Computed values

We ran DFT-r2SCAN on Ca2Ni4SiP3 (P4mm) and found that its interband contribution to ε2 at 3 eV is 11 and its interband contribution to ε2 at 5 eV is 6.6. We ran DFT-r2SCAN on La2PdAu (Pmc21) and found that its interband contribution to ε2 at 3 eV is 8.9 and its interband contribution to ε2 at 5 eV is 6.3. We ran r2SCAN+rVV10 on PdRhTe4 (P2/m) and found that its interband contribution to ε2 at 3 eV is 10 and its interband contribution to ε2 at 5 eV is 3.6. When CoTaHf2 (P4/mmm) is calculated with DFT-r2SCAN, the interband contribution to ε2 at 3 eV is 16 and the interband contribution to ε2 at 5 eV is 11. We ran DFT-r2SCAN on Sn3Ca5 (I4/mcm) and found that its interband contribution to ε2 at 0.5 eV is 5.5, its interband contribution to ε2 at 0.75 eV is 4.5, its interband contribution to ε2 at 1 eV is 6.2, its interband contribution to ε2 at 1.25 eV is 9.4, its interband contribution to ε2 at 1.5 eV is 12 and its interband contribution to ε2 at 2 eV is 25. We ran DFT-r2SCAN on FeV5 (Cmmm) and found that its interband contribution to ε2 at 0.5 eV is 83, its interband contribution to ε2 at 0.75 eV is 48, its interband contribution to ε2 at 1 eV is 43, its interband contribution to ε2 at 1.25 eV is 44, its interband contribution to ε2 at 1.5 eV is 42 and its interband contribution to ε2 at 2 eV is 33. When PbZn5Pr2 (Cmcm) is calculated with DFT-r2SCAN, the interband contribution to ε2 at 0.5 eV is 64, the interband contribution to ε2 at 0.75 eV is 43, the interband contribution to ε2 at 1 eV is 34, the interband contribution to ε2 at 1.25 eV is 30, the interband contribution to ε2 at 1.5 eV is 27 and the interband contribution to ε2 at 2 eV is 18. When IrW2B2 (Immm) is calculated with DFT-r2SCAN, the interband contribution to ε2 at 0.5 eV is 51, the interband contribution to ε2 at 0.75 eV is 45, the interband contribution to ε2 at 1 eV is 45, the interband contribution to ε2 at 1.25 eV is 35, the interband contribution to ε2 at 1.5 eV is 35 and the interband contribution to ε2 at 2 eV is 29.